Computed values

rhombohedral PtCoOSe (No. 160), +1.5% uniaxial strain along [11-20]
functional: CHGNet 0.3.0 (machine-learned potential)
E_strained − E_unstrained: 0.342 meV atom⁻¹
axial stress under uniaxial loading (tensile positive): 0.472 GPa

AlGaP2 (P3m1), -1% biaxial strain in the (0001) plane
functional: PET-MAD-S 1.6 (machine-learned potential)
E_strained − E_unstrained: 2.469 meV atom⁻¹
average in-plane stress (tensile positive): -1.966 GPa

hexagonal cesium magnesium chloride (No. 194), -3% biaxial strain in the (0001) plane
functional: DFT-LDA
E_strained − E_unstrained: 11.44 meV atom⁻¹
average in-plane stress (tensile positive): -2.695 GPa

rhombohedral Mn3SnN (No. 166), +1.5% biaxial strain in the (0001) plane, other dimensions held
functional: PET-OMat-S (machine-learned potential)
remark: doubtful
E_strained − E_unstrained: 3.439 meV atom⁻¹
average in-plane stress (tensile positive): 2.832 GPa